According to r2SCAN+rVV10, the Nb2NiTe6 (001) surface [C2/m] (treated as non-magnetic) has a γ_surf of 0.2 J/m2. At the r²SCAN level, the (211) surface of Pt7Ga [Fm-3m] shows a γ_surf of 1.8 J/m2.